At the r2SCAN meta-GGA level, an O vacancy near the Al2O3/Ga-terminated GaAs(001) interface (0.1 Å into the amorphous Al2O3 from interface 1, the upper cation-terminated (001) face of GaAs against Al2O3) (remark: one site in one model; shallow levels aren't counted; includes a wider rearrangement of the stack; a lower structure may be missing) shows a lowest-energy charge state over the entire GaAs bandgap of 2 e.